Simulation summary

| formula | symmetry | method | remark | result | experiment |
|---|---|---|---|---|---|
| Fe2CoNiB4 | Pm | RPBE | doubtful: it includes the strain energy of another functional's geometry | formation energy -0.3 eV/atom | - |
| 4H-SnS2 | P63mc | HSE06@PBE | - | computed smallest direct gap 2.205 eV | SnS2 (CdI2 type, P-3m1): smallest direct gap = 2.88 eV (single crystal, forbidden direct transitions, optical absorption) |
| ZnIn2Te3Se | Cm | PBE+D3(BJ) | - | formation energy -0.3 eV/atom | - |
| ordered TiSi<sub>0.75</sub>Ge<sub>0.25</sub> | P2/m | rev-vdW-DF2 | - | density of states within about 0.4 eV of the Fermi level 0.637 states/eV per atom | - |